Computed values

Ta2W3Mo2 [C2/m], neutral Mo-on-W antisite (8-fold site), 28-atom cell by OFR2 -> electronic density of states near the Fermi level (within about 0.4 eV) 0.551 states/eV per atom
Zr2PtNi3Si4 [P-4m2, tetragonal], neutral Zr vacancy (V_Zr), supercell of 40 atoms by HSE -> electronic density of states near the Fermi level (within about 0.4 eV) 0.316 states/eV per atom
Ra2ScPtO6 [Fm-3m, cubic], Cl replacing O (Cl_O), 1 in every 24 substituted by optB86b-vdW -> electronic density of states near the Fermi level (within about 0.4 eV) 0.513 states/eV per atom
pentatungsten trisilicide (W5Si3) [C2/c, monoclinic], In replacing W (In_W) (6-fold site), 1 in every 20 substituted by HISS -> electronic density of states near the Fermi level (within about 0.4 eV) 0.409 states/eV per atom
Zr3TiMo2N6 [P-1], neutral Mo-on-Zr antisite (site 2 of 2), 36-atom cell by HSE -> electronic density of states near the Fermi level (within about 0.4 eV) 0.261 states/eV per atom
Ba2Mg6Ga3 [P31m, trigonal], neutral Ga vacancy (V_Ga), supercell of 33 atoms by TM -> electronic density of states near the Fermi level (within about 0.4 eV) 0.656 states/eV per atom
LiSr2Fe2N3 [C2/c, monoclinic] by HSE -> electronic density of states near the Fermi level (within about 0.4 eV) 0.005 states/eV per atom, largest local magnetic moment (spin contribution) 2.753 Bohr magnetons
NbVNi [Amm2, orthorhombic] by BEEF-vdW -> electronic density of states near the Fermi level (within about 0.4 eV) 1.167 states/eV per atom
CrSb3S8 [R-3m, rhombohedral], neutral Cr-on-Sb antisite (Cr_Sb), supercell of 24 atoms by HSE -> electronic density of states near the Fermi level (within about 0.4 eV) 0.146 states/eV per atom, spin polarization around the Fermi energy -29.89 %, net magnetic moment of the simulation cell (spin only) 7.563 Bohr magnetons, largest local magnetic moment (spin contribution) 2.976 Bohr magnetons
Heusler TmPd2Sn by GGA-PBEsol -> electronic density of states near the Fermi level (within about 0.4 eV) 2.063 states/eV per atom, spin polarization around the Fermi energy -77.39 %, largest local magnetic moment (spin contribution) 1.449 Bohr magnetons
Ca2Rh3As [R-3m, rhombohedral], neutral Rh vacancy (V_Rh), supercell of 24 atoms by HSE -> electronic density of states near the Fermi level (within about 0.4 eV) 0.360 states/eV per atom
La2Pt6PdB [R-3m, rhombohedral], Y replacing La (Y_La), 1 in every 8 substituted by HISS -> electronic density of states near the Fermi level (within about 0.4 eV) 0.410 states/eV per atom
TaWSSe3 [P-3m1, trigonal], Sb replacing Se (Sb_Se) (site 2 of 3), 1 in every 18 substituted by optB88-vdW -> electronic density of states near the Fermi level (within about 0.4 eV) 0.372 states/eV per atom
Ge7C [P-43m, cubic], neutral C vacancy (V_C), supercell of 32 atoms by rSCAN -> electronic density of states near the Fermi level (within about 0.4 eV) 0.300 states/eV per atom
WNi3 [Pm-3n, cubic], Pt replacing Ni (Pt_Ni), with 4.17% platinum by GGA-PBEsol -> electronic density of states near the Fermi level (within about 0.4 eV) 0.399 states/eV per atom
HfAg4 [I4/mmm, tetragonal] by HSE -> electronic density of states near the Fermi level (within about 0.4 eV) 0.474 states/eV per atom